Simulation summary

According to HSE06+D3, LuBr3 (space group P63/mmc) has a volume of 35 Å³ per atom.